DFT results

Compound	Case	Functional	Remark	Result
Mn_Al at the CSL interface between NiAl(110) and bilayer graphene	one solute atom per 1.04 nm², matched at 9:20 surface cells, rotated by 30°, graphene strained by 0.8% and -1.2%	rev-vdW-DF2	not checked against measurements; an idealized interface, with no sites tried inside the graphene	lowest segregation energy, referenced to a substitutional site in bulk NiAl (negative values favour segregation) 0.00 eV
Mo replacing Al at the coincidence interface of NiAl(110) with O-terminated α-quartz SiO$_2$(0001)	one solute atom per 1.74 nm², matched at 15:8 surface cells, rotated by 30°, SiO2 strained by 2.9% and 0.8%	RPBE	not checked against measurements; an idealized interface, with no sites tried inside the SiO2; the partner has distorted	lowest segregation energy, referenced to a substitutional site in bulk NiAl (negative values favour segregation) -0.62 eV
NiAl (CsCl prototype), Σ3 (111)[1-10] symmetric tilt grain boundary, Ag on Al site	substituting on the most compressed Al site, one solute atom per 0.57 nm²	r2SCAN	not checked against measurements	impurity segregation energy with respect to a substitutional lattice site in bulk NiAl (negative if bound) 0.11 eV